Crystal  Symmetry  Theory  Remark  Energy per atom referenced to the Pbcn structure [meV per atom]
carbon diselenide  Cmce, No. 64  LAK  doubtful: it includes the strain energy of another functional's geometry  -10.62